1. 2×1-reconstructed (100) face of silicon with one hydrogen atom chemisorbed on every dimer atom, band of the Si-N stretch of N bonded to two C and Si (mixed with the motion of the slab's own bonds; one mode per cell) at the reacting site after the step Si-H* + Hf(NEtMe)4 → Si-NEtMe* + HfH(NEtMe)3, in-plane cell area of 1.2 nm²: PBEsol (remark: the product may have lower forms) mean internuclear distance r of the bonds taking part in the stretch 1.737 Å
2. a-SiO2 with 4.1 surface OH sites per nm², band of the antisymmetric C-H stretch of CH3 bonded to Si (6 modes per cell) at the reacting site after the step O-H* + SiMe3(OEt) → O-SiMe3* + EtOH, in-plane cell area of 1.5 nm²: PBEsol (remark: one small patch, and a learned potential made the glass; the product may have lower forms) mean internuclear distance r of the bonds taking part in the stretch 1.104 Å